c-BN:C (F-43m) with C_B on 1.56% of B sites, 1.3×10²¹ cm⁻³, neutral dopants in a periodic supercell, lattice constants fixed at the undoped r2SCAN values, 3m site symmetry / DFT-r2SCAN (remark: not checked against measurements) / average relative lattice constant change expected on relaxing the supercell 0.054 % / dopant-induced linear strain normalized to dopant density 0.41 Å3 / computed energy gap change attributable purely to doping-induced lattice strain -0.002 eV